We ran r2SCAN meta-GGA on vacancy-mediated Cu diffusion in TiB2 (titanium boride) [P6/mmm] (on Ti's site, paired with a vacancy of Ti) (remark: not checked against measurements; an upper bound; activation energies built on it missed their lab check) and found that its in-plane migration barrier, (001) plane is 4.70 eV, its upper bound on the migration barrier for three-dimensional diffusion is 8.70 eV and its energy of the highest solute–vacancy exchange transition state above the lowest-energy solute–vacancy pair is 0.57 eV. We ran DFT-LDA on monoclinic P21/c HfO2 doped with 6.25% Si on the cation sites (clamped to the polar phase's (111) plane at +3% biaxial strain, in its own lowest orientation, one quasi-random Hf30Si2O64 cell) (remark: not checked against measurements) and found that its direction-averaged clamped-strain static permittivity is 18.5, its out-of-plane static dielectric constant (constant strain, long axis ~55° and twofold axis ~55° from the film normal, normal inside the obtuse angle) is 18.7, its direction-averaged optical permittivity is 5.02, its lowest principal static κ at fixed strain is 15.1, its intermediate principal value of the clamped static dielectric tensor is 19.7 and its largest principal static εr at constant strain is 20.8. We ran ωB97M-V//ωB97X-D3(BJ) on gaseous S2Cl2 (name: disulfur dichloride) and found that its S 3p contribution to the orbital from which the electron is removed in vertical ionisation is 64 %, its Cl 3p contribution to the orbital from which the electron is removed in vertical ionisation is 32 % and its root-mean-square orbital radius r_rms of the electron removed by vertical ionization is 2.0 Å. When anatase-phase TiO2 with 1 Ca substituted for Ti and 2 H inserted interstitially in a cell of 8 formula units (lowest arrangement found, stress-free) is calculated with GGA-PBEsol (remark: the same calculation in r2SCAN+rVV10 missed its lab check; these methods wrongly put other TiO2 phases below rutile), the E_rel (rutile reference) is -43.7 meV per formula unit. When an In atom (bonded to 6 O at 2.09 to 2.58 Å) in non-crystalline In-Zn oxide of metal composition In:Zn = 1:3 (defect-free, quenched sample 1) is calculated with r²SCAN with semicore states (remark: such values missed their lab check, which had only other elements; a learned potential made the glass), the ¹¹⁵In NMR quadrupolar coupling parameter C_Q is 296 MHz. When a Zn atom (bonded to 4 O at 1.89 to 2.07 Å) in amorphous InGaZnO4 of low density (4.75 g/cm³) (defect-free, quenched sample 4) is calculated with r2SCAN meta-GGA (remark: such values missed their lab check; a learned potential made the glass), the C_Q (e²qQ/h) of ⁶⁷Zn is -20.5 MHz and the electric-field-gradient (EFG) asymmetry η is 0.62. We ran r²SCAN-D4//ωB97X-D3(BJ) on the gas-phase dissociative ionization e⁻ + AlH(OiPr) → AlH + OiPr⁺ (rearranged) + 2 e⁻ (remark: not checked against measurements) and found that its 0 K thermochemical threshold energy is 9.32 eV. We ran HSE06-D3(BJ)//r²SCAN+rVV10 on the reaction O-H* + ZrCl4 → O-ZrCl3* + HCl (first ligand exchange) on hydroxylated α-Al2O3(0001), with 15.3 bridging OH per nm² (1.37 nm² cell) (remark: r2SCAN+rVV10 missed its lab check on barriers; other bonds change too) and found that its Eb,rev referenced to the adsorbed products is 0.91 eV. When Au_i diffusion in wurtzite AlN [P63mc] (path: the lowest for long-range travel within one plane, charge -1) is calculated with HSE06 hybrid DFT (remark: a rival form or path lies close; not checked against measurements), the lowest principal component of the activation elastic dipole tensor, transition state minus the orientation average of the ground state (positive if the crystal expands) is 0.1 eV, the middle eigenvalue of ΔP = P_saddle − ⟨P_ground state⟩, with ⟨ ⟩ the average over orientations (positive for lattice expansion) is 4.0 eV and the maximum eigenvalue of the elastic dipole difference P_saddle − ⟨Pgs⟩, with ⟨ ⟩ the average over orientations (positive = expansive) is 6.9 eV. When the gas-phase dissociation MoCp2(OMe) → MoCp2 + OCH3 is calculated with PBE0-D3(BJ)//ωB97X-D3(BJ) (remark: not checked against measurements), the 0 K bond dissociation energy is 2.53 eV. We ran r2SCAN meta-GGA on P solute at the (11-24)[1-100] STGB in hcp Ru (interstitial, 3.1 solute atoms per nm²) and found that its shortest P–Ru interatomic distance is 2.26 Å, its Bader charge qB of the P impurity is -0.24 e and its normal expansion relative to the clean grain boundary is 0.25 Å. When a C_i center in alpha-quartz SiO2 [P3221] (charge 0, atom: C with 1 O at 1.24 Å and 2 Si at 1.87 Å, part of the defect) is calculated with PBEsol ΔSCF on r²SCAN geometries (remark: such values missed their lab check), the ΔEB(C 1s) relative to C_Si (q = 0) is -5.82 eV. We ran rev-vdW-DF2 on SiH2I2 on a (2×1)-O overlayer at threefold hollows on Mo(110), θ_O = 1/2 ML (coverage 0.89 per nm², intact) (remark: not checked against measurements; at best metastable, as a reacted form is lower in r2SCAN+rVV10) and found that its Ead (negative values indicate attraction to the surface) is -0.78 eV. We ran rev-vdW-DF2 with HSE06 band edges on a Fe_C center in diamond (C) (with the pure elements as reservoirs) (remark: not converged with the cell's size; not checked against measurements) and found that its formation energy with the Fermi level at midgap is 6.18 eV and its lowest-formation-energy charge state at midgap is 0.00 e. We ran harmonic transition-state theory on RPBE//rev-vdW-DF2 on the elementary step CHC* → C2* + H* at the N/Ti-terminated (100) surface of TiN and found that its 200 °C forward rate constant, log10(k/s⁻¹) is -11.5, its 300 °C forward rate constant, log10(k/s⁻¹) is -7.3, its 400 °C forward rate constant, log10(k/s⁻¹) is -4.4 and its log10 of the backward rate constant in site⁻¹ s⁻¹ at 300 °C and unit coverages is 7.8. We ran optB88-vdW//rev-vdW-DF2 on H loss from cyclo[C(CCH)CCHCHCH]* to the surface, giving cyclo[C(CC)CCHCHCH]* + H*, on Al/Co-terminated CoAl(110) (remark: the same calculation in rev-vdW-DF2 missed its lab check) and found that its forward activation barrier from the adsorbed reactant is 1.08 eV. We ran transition-state theory on r²SCAN+rVV10 on the reaction GeH4 → GeH3* + H* (with the H going to the surface's N, opening one of the surface's Si-N bonds) on amorphous Si3N4 with 4.3×10¹⁴ cm⁻² NH2 and 4.3×10¹⁴ cm⁻² NH (1.16 nm² cell, gas at 10 Pa) (remark: this method missed its lab check on sticking probabilities; its edge-sharing tetrahedra may be unusually reactive; one patch of a glass that a learned potential made; the slab has a lower form) and found that its Arrhenius activation energy of the reaction from the adsorbed state at 250 °C is 1.08 eV, its log10 of the pre-exponential factor for the reaction from the adsorbed state in s⁻¹ at 250 °C is 12.2, its common logarithm of the forward reaction rate coefficient (per second, from the adsorbed state) at 250 °C is 1.8, its common logarithm of the rate coefficient for the reverse process (per second) at 250 °C is 6.2 and its log10 of forward reaction events per site per second at 250 °C, disregarding the reverse reaction is -6.2. When the dissociative (e, 2e) ionization of an isolated GeH2(PH3) molecule into free PH3 and the loosely bound complex GeH2⁺ is calculated with r²SCAN-D4//ωB97X-D3(BJ) (remark: not checked against measurements), the 0 K thermochemical threshold energy is 9.94 eV. We ran PBE0-D3(BJ) on the gas-phase reaction CdI → Cd + I and found that its Cd-I internuclear distance to the outgoing ligand in the undissociated reactant is 2.688 Å, its summed Wiberg-Mayer bond order to the departing ligand is 0.59, its relaxed force constant of the bond that breaks is 104 N/m, its Bader charge of the leaving ligand in the reactant is -0.43 e and its electronic bond dissociation energy without fragment relaxation is 137 kJ mol⁻¹. When a Ga atom (neighbours O at 1.82, 1.83 and 1.88 Å; nearest metal Ga at 3.03 Å; 1.87 Å from the defect) with the most spin in its sphere at an O vacancy (charge +1; the missing O was bonded to 2 In and 1 Ga; nearest metals Ga at 1.9 Å, In at 2.1 Å, In at 2.4 Å, Ga at 3.0 Å and Ga at 3.4 Å) in non-crystalline In-Ga oxide of metal composition In:Ga = 1:2 is calculated with r2SCAN meta-GGA (remark: a learned potential made the glass; this form is never the stable one in HSE06), the integrated s spin density within the atom's PAW sphere is 0.050 electrons, the p-projected spin density integrated over the atomic PAW sphere is 0.068 electrons and the d-projected spin population within the atomic PAW sphere is 0.013 electrons. When gaseous CHBr⁻ (doublet, anion of: bromomethylene) is calculated with ωB97X-D3(BJ), the carbon–hydrogen distance is 1.119 Å, the carbon–bromine distance is 2.064 Å and the Br-C-H bond angle is 96 deg. When wurtzite AlN with 12.5% Ga and 12.5% Lu on the cation sublattice (stress-free, one quasi-random Al36Ga6Lu6N48 cell) is calculated with GGA-PBEsol (remark: the same calculation in r2SCAN+rVV10 missed its lab check), the kt^2 is 8.8 %. We ran HSE06 on r²SCAN geometries on an additional calcium atom in the amorphous Si4O5N2 matrix (charge +1, Fermi level at mid-gap, mean over cells' lowest sites) (remark: not checked against measurements; a learned potential made the glass) and found that its solution energy relative to a free calcium atom is -3.38 eV. When α-ThSi2-type LaSi2 is calculated with HSE06 hybrid DFT (remark: not checked against measurements), the Sharvin conductance per unit area through the (001) plane is 0.460 ×10¹⁵ S/m², the Sharvin conductance per unit area through the (100) plane is 0.524 ×10¹⁵ S/m², the Sharvin conductance per unit area through the (110) plane is 0.535 ×10¹⁵ S/m², the Sharvin conductance per unit area through the (101) plane is 0.512 ×10¹⁵ S/m², the Sharvin conductance per unit area through the (111) plane is 0.532 ×10¹⁵ S/m² and the ballistic conductance per area, mean over all planes is 0.507 ×10¹⁵ S/m². We ran r2SCAN meta-GGA on Ru at the coincidence-site-lattice interface Cu(111)/bcc Ta(110) (substituting on the most compressed Cu site, one solute atom per 0.78 nm², matched at 14:10 surface cells, rotated by 10.2°, Ta strained by 3.1% and -2.7%) (remark: not checked against measurements; an idealized interface, with no sites tried inside the Ta) and found that its E_seg relative to a substitutional site in bulk Cu (negative if bound) is 0.06 eV. We ran ωB97M-V/C-PCM//B3LYP-D4 on the aqueous cleavage of the Sn-O bond of Sn(CH3)(OH)2-OSn(OH)2CH3 (a cluster model of a tin-oxo resist) by HF with H3O⁺ (3 further explicit waters, etchant at 1 mol/L, its parts already together, an alternative to the lowest path found, a path on which the metal first binds the new group) (remark: this method missed its lab check; the metal has fewer neighbors than in many solids, so may react far more easily than its film; the metal may hold too few waters; ωB97M-V's barriers on metals are below measured ones; forms with a further bridge, which can be much lower, were left out) and found that its ΔG‡(25 °C, largest rise from reactants or any earlier minimum) is 67.4 kJ mol⁻¹. When MoHF4 → MoHF3 + F (gas phase) is calculated with B2GP-PLYP-D3(BJ)//ωB97X-D3(BJ) (remark: not checked against measurements), the 0 K bond dissociation energy is 3.83 eV. We ran LC-ωPBE-D3(BJ)/SMD//B3LYP-D4 on the aqueous cleavage of the Si-H bond of Si(SiH3)F2-H (a cluster model of silicon) by HF2⁻ (3 further explicit waters, etchant at 1 mol/L, associative path) (remark: this method missed its lab check) and found that its ΔGRC relative to isolated reactants (T = 25 °C) is 18.2 kJ mol⁻¹, its relative Gibbs energy of TS1 (Si-F formation, 25 °C, separated reactants taken as zero) is 19.2 kJ mol⁻¹, its relative Gibbs energy of intermediate 1 (adduct, 25 °C, separated reactants = 0) is -0.7 kJ mol⁻¹, its ΔG‡ of TS2 (Si–F bond making with H transfer, 25 °C) measured from the separated reactants is 31.4 kJ mol⁻¹, its Gibbs free energy of the second intermediate (adduct) relative to the separated reactants at 25 °C is 30.2 kJ mol⁻¹ and its Gibbs energy of the third transition state relative to the separated reactants (Si-H breaks and H transfer, 25 °C) is 40.2 kJ/mol. We ran HSE06 hybrid DFT on an As_O center in ferroelectric orthorhombic HfO2 (on the 4a site with 3 Hf + 1 O neighbours at a mean 2.21 Å, with the pure elements as reservoirs) (remark: not checked against measurements) and found that its formation energy with the Fermi level at midgap is 9.26 eV, its lowest-formation-energy charge state at midgap is 1 e, its defect formation energy ΔHD,q (q = +3, EF = EV) is 1.10 eV, its defect formation energy ΔHD,q (q = +1, EF = EV) is 6.23 eV, its defect formation energy ΔHD,q (q = 0, EF = EV) is 9.53 eV and its defect formation energy ΔHD,q (q = -1, EF = EV) is 12.88 eV. When Al3Ni [Pnma] (0.2 at.% excess Al) is calculated with r²SCAN + dilute-defect thermodynamics (remark: this method missed its lab check on diffusion in compounds; a lower path may exist), the c-axis effective activation energy for diffusion mediated by Ni vacancies at 300 °C, E_f + Em is 2.72 eV, the effective activation energy for diffusion along c via the Al antisite-vacancy pair at 300 °C (formation + migration) is 3.06 eV and the effective activation energy for diffusion along c via the Ni antisite-vacancy pair at 300 °C (formation + migration) is 5.55 eV. We ran HSE06 hybrid DFT on a V_C center in 3C-SiC (3C polytype, charge +1, spin 1/2, about Cs symmetry, nucleus: C with 4 Si at 1.86 to 1.89 Å, 1.86 Å from the atom with the most spin, mean of 4 alike) and found that its smallest-magnitude principal component of the carbon-13 HFC tensor is 13.5 MHz, its ¹³C hyperfine principal value A2 (intermediate in magnitude) is 13.7 MHz, its A(¹³C) principal value (largest in magnitude) is 22.9 MHz and its core spin-polarisation contribution to the ¹³C Fermi contact term is -2.77 MHz. When 3L-WS2 in the AbA-BcB-AbA configuration (sites lettered from the bottom, anions in capitals) is calculated with rev-vdW-DF2 (remark: not checked against measurements), the absolute VBM position (referenced to the vacuum above) is -5.389 eV and the conduction band edge with respect to the vacuum level above the slab is -4.175 eV.